Computed values

Calculations on Ba₃SeO₆ [C2/m, No. 12] with r2SCAN yield a ρ of 6.15 g/cc, an energy above the convex hull of competing phases of 2 meV per atom and a cohesive energy of the solid of 4.79 eV per atom.
With r2SCAN, we obtain for δ2-MoN a ρ of 9.16 g/cc, an energy above the convex hull of competing phases of 59 meV per atom, a cohesive energy of the solid of 5.69 eV per atom and a total DOS at the Fermi energy of 0.45 per eV per atom. Experimentally, MoN (hexagonal) has a density of 9.18 g/cm³ (theoretical (full) density).